Simulation summary

Task: estimate the SevenNet-l3i5 (machine-learned potential) result for Co₂ZrSi₂ [I4/mmm] (-1% biaxial strain in the (110) plane).
Answer: volume 13.4 Å³/atom